Calculated properties

Q: What does r2SCAN give for Sn₈AuPt in C222, orthorhombic (remark: doubtful)?
A: The N(E) within ~0.2 eV of EF is 0.387 states/eV per atom.

Task: estimate the r2SCAN+rVV10 result for the (001) surface of Hf2Cd in I4/mmm (20.6 Å film).
Answer: N(E) within ~0.2 eV of EF 0.940 states/eV per atom

Task: estimate the PBE result for the (10-10) surface of W2Mo in P-3m1 (7.7 Å film).
Answer: N(E) within ~0.2 eV of EF 0.884 states/eV per atom

Q: What does PBE give for Nb₂CN in R3̄m, rhombohedral?
A: The N(E) within ~0.2 eV of EF is 0.311 states/eV per atom and the mean Fermi speed is 7.229 10⁵ m/s.

Task: estimate the PBEsol result for a (110)-oriented surface of nickel hydride in Fm3̄m, cubic (9.1 Å film).
Answer: N(E) within ~0.2 eV of EF 0.613 states/eV per atom

Task: estimate the WC result for a (110)-oriented film of AlGaAu (about 11 Å thick, with In for the outermost Al).
Answer: N(E) within ~0.2 eV of EF 0.329 states/eV per atom

Q: What does vdW-DF give for a nanosheet of vanadium diselenide in P3̄m1, trigonal (2 layers)?
A: The N(E) within ~0.2 eV of EF is 0.982 states/eV per atom.

Q: What does PBEsol give for the (110) surface of PtCuO2 in Pmna (6.6 Å film)?
A: The N(E) within ~0.2 eV of EF is 0.733 states/eV per atom.

Q: What does PBE give for a (101)-oriented surface of Ni₂KS₂ in I4/mmm, tetragonal (11.0 Å film)?
A: The N(E) within ~0.2 eV of EF is 0.999 states/eV per atom, the spin polarisation in the vicinity of the Fermi level is -23.52 % and the maximum spin magnetic moment on a single atom is 0.565 Bohr magnetons.

Q: What does rev-vdW-DF2 give for a sheet of NbWS4 in Pmma (1 layer)?
A: The N(E) within ~0.2 eV of EF is 0.486 states/eV per atom.

Task: estimate the PBE result for MoSi in P2₁3, cubic.
Answer: N(E) within ~0.2 eV of EF 0.685 states/eV per atom

Task: estimate the PBEsol result for the (110) surface of HfWFe2 in P4/mmm (6.4 Å film).
Answer: N(E) within ~0.2 eV of EF 0.757 states/eV per atom, spin polarisation in the vicinity of the Fermi level -0.02 % and maximum spin magnetic moment on a single atom 1.035 Bohr magnetons

Q: What does r2SCAN give for a (101̄0)-oriented surface of GaNiTi in P6̄2m, hexagonal (17.4 Å film)?
A: The N(E) within ~0.2 eV of EF is 0.667 states/eV per atom.

Q: What does vdW-DF-cx give for FeNi in P6̄m2, hexagonal?
A: The N(E) within ~0.2 eV of EF is 0.880 states/eV per atom, the mean Fermi speed is 3.351 10⁵ m/s, the spin polarisation in the vicinity of the Fermi level is -52.66 % and the maximum spin magnetic moment on a single atom is 2.480 Bohr magnetons.
Measurements on Fe0.5Ni0.5 (alloy, Fm-3m) find an ordered moment of 2.54 μB (single crystal, for Fe, 300 K, disordered, neutron scattering).

Q: What does WC give for the (001) surface of rock-salt TiN in Fm-3m (8.4 Å film)?
A: The N(E) within ~0.2 eV of EF is 0.545 states/eV per atom.

Q: What does LDA give for a (100)-oriented surface of tin antimonide in P4/mmm, tetragonal (12.4 Å film)?
A: The N(E) within ~0.2 eV of EF is 0.657 states/eV per atom.